Computed values

| Formula | System | Functional | Remark | Mean nearest-neighbor distance of Ta [Å] | Shortest nearest-neighbor distance of Ta [Å] | Longest nearest-neighbor distance of Ta [Å] | Displacement of Ta from the lattice site [Å] | Mean nearest-neighbor distance of the replaced atom in the undoped host [Å] |
|---|---|---|---|---|---|---|---|---|
| Zn₂SnO₄ (P₄₁₂₂) with 6.25% of the Sn atoms replaced by Ta (7.7×10²⁰ cm⁻³) | periodic array of neutral dopants, at the undoped r2SCAN lattice, site symmetry 2 | DFT (r2SCAN) | not checked against measurements | 2.010 | 1.918 | 2.111 | 0.08 | 2.076 |